Simulation summary

## silicon (100) surface, 2×1 dimer reconstruction, with one chlorine atom on each dimer atom, reaction HfCl4 → HfCl3* + Cl* (opening one of the surface's Si-Si bonds), 1.18 nm² periodic slab model
r²SCAN+rVV10 results
remark: not checked against measurements
reaction energy from the separated reactants to the adsorbed products: 1.88 eV

## Co(0001) with 7.1×10¹⁴ cm⁻² Cl adsorbed on the terrace, etch step *CoCl2 + *Cl → CoCl3(g) (the Co is an adatom, and takes Cl from the terrace), in-plane supercell area: 0.84 nm2
r²SCAN+rVV10 results
remark: not checked against measurements; the open-shell product is less sure
ΔE to the separated products: 2.32 eV
desorption energy (E_des) of the gas-phase product: 2.48 eV
product desorption energy, starting from its lowest-energy adsorption mode found: 2.81 eV

## decomposition of surface-bound AlF3 to surface-bound AlF2 and fluorine adatom on Rh(111)
r²SCAN+rVV10//rev-vdW-DF2 results
remark: this method puts whole depositions too far uphill; the slab's lower magnetic state isn't used
reaction energy relative to isolated adsorbed species, without coadsorbate interactions: 1.08 eV

## bare (110) face of tungsten, reaction [C5H7O2]* + Mo(MeCp)(CO)2(NO) → [C5H7O2]Mo(MeCp)(CO)(NO)* + CO (Mo(MeCp)(CO)2(NO) = dicarbonyl(methylcyclopentadienyl)(nitrosyl)molybdenum) at a full inhibitor layer of acetylacetone (enol) (bound by Hacac → C5H7O2* + ½ H2; 2.7 per nm²), 1.48 nm² periodic slab model
optB88-vdW//r²SCAN+rVV10 results
remark: not checked against measurements; the separated products may be too high
reaction energy including product desorption, relative to the separated reactants: 1.78 eV

## otherwise bare Si(001)-(2×1), reaction CH3* + H* → CH4(g) (recombinative desorption) at the two atoms of one dimer (Ge-CH3 and Ge-H), 2.36 nm² simulation cell
RPBE//r²SCAN+rVV10 results
remark: not checked against measurements; other bonds change too; the surface rearranged as it relaxed
E_rxn to fully separated products: 0.31 eV
surface reaction energy excluding product desorption: 0.40 eV
E_des of the gaseous product: -0.09 eV

## surface reaction CH3N(CH)CH2CN(CH)CH3_ads → CH3N(CH)CCH2_ads + CH3NCH_ads at the Al/Co-terminated (110) surface of CoAl
rev-vdW-DF2 results
remark: not checked against measurements
reaction energy relative to isolated adsorbed species, without coadsorbate interactions: -1.02 eV

## decomposition of surface-bound CHCHCC(C)O to surface-bound CCHCC(C)O and hydrogen adatom on Ir(211)
rev-vdW-DF2 results
remark: not checked against measurements
reaction energy relative to isolated adsorbed species, without coadsorbate interactions: -0.03 eV

## La2Si2O7 in the amorphous state, reaction La-O + HF → La-F + H-O of one molecule with one La-O bond, average of 3 typical bonds
rev-vdW-DF2 on r²SCAN+rVV10 geometries results
remark: the same calculation in r2SCAN+rVV10 missed its lab check on reaction energies; a learned potential made the glass; the search is unsure in glasses with a metal; many such bonds gave no path
product-state energy with the free molecule plus empty glass as the zero of energy (negative = more stable): -0.54 eV